Calculated properties

[r²SCAN] MgSc2SnO [P4/mmm]: heat of formation = -1.17 eV per atom
[TM] KBr3 [R-3m]: calculated minimum vertical band gap = 2.460 eV